First-principles data

r2SCAN predicts that GaSiO₃ [P-31m] has an effective LO phonon energy ħω_LO of 88 meV.
r2SCAN gives AuRhS₂ [R-3m] an effective LO phonon energy ħω_LO of 12 meV.
r²SCAN+rVV10 and r²SCAN predicts that ordered BiSbTe₁.₅Se₁.₅ [R3m] has an effective LO phonon energy ħω_LO of 17 meV.
r2SCAN gives Ba₂MgTeO₆ [Fm-3m] an effective LO phonon energy ħω_LO of 60 meV.
r²SCAN+rVV10 and r²SCAN gives Sr₆N₂Te₃ [I4/mmm] an effective LO phonon energy ħω_LO of 32 meV.
r2SCAN gives Ba2IrNbO6 [Fm-3m] an effective LO phonon energy ħω_LO of 64 meV.
r2SCAN gives Ca₃PN [Pm-3m] an effective LO phonon energy ħω_LO of 41 meV.
r²SCAN+rVV10 and r²SCAN predicts that K3Ag3As2 [R-3m] has an effective LO phonon energy ħω_LO of 16 meV.
r2SCAN gives La₃ONSe₂ [C2/m] an effective LO phonon energy ħω_LO of 36 meV.
r2SCAN gives RuSeS [P2₁3] an effective LO phonon energy ħω_LO of 41 meV.
r2SCAN gives yttrium oxytelluride [I4/mmm] an effective LO phonon energy ħω_LO of 35 meV.